Simulation summary

| Crystal | Symmetry | System | Functional | Remark | Result |
|---|---|---|---|---|---|
| Ca2Mg6Y | P6/mmm | - | HSEsol | - | D(E) averaged from about 0.4 eV below to about 0.4 eV above EF 0.663 states/eV per atom |
| ZrNi2Si2 | I4/mmm | - | vdW-DF | - | D(E) averaged from about 0.4 eV below to about 0.4 eV above EF 0.603 states/eV per atom |
| Ca3SnPb2Hg3O6Cl6 | Cm | - | WC | doubtful: it includes the strain energy of another functional's geometry | E_mix (ref. CaPbHgO2Cl2 and CaSnHgO2Cl2, both Cm) -2.409 meV per atom |
| Sc3In3Ga2N8 | Cm | neutral In on the Ga site (5-fold site), 48-atom cell, from the pure elements | DFT-PBEsol | - | E_form 0.53 eV |